r²SCAN+D4 predicts that the bismuth telluride Bi8Te3 (R-3m, no. 166) has a mean imaginary relative permittivity ε″ due to interband transitions in the 800–2500 nm range of 36.8. r²SCAN+U predicts that the manganese protactinium oxide MnPa4O10 (I4/m, no. 87) has a mean free path at which the normalized cumulative κph reaches 0.5 at 300 K in r²SCAN+U BTE calculations of 4.4 nm and a 4-phonon to total scattering rate ratio τ_4ph⁻¹/τ_tot⁻¹ for heat-carrying modes (phonon BTE, r2SCAN+U, 300 K) of 11.0 %. r²SCAN+U predicts that MnCrO4 (Cmcm) has a formation energy of -1.89 eV atom⁻¹. r²SCAN+rVV10 predicts that Fe3Co7 intermetallic (C2/m, no. 12) has a shear elastic modulus of 114 GPa and a modulus of elasticity in tension of 288 GPa.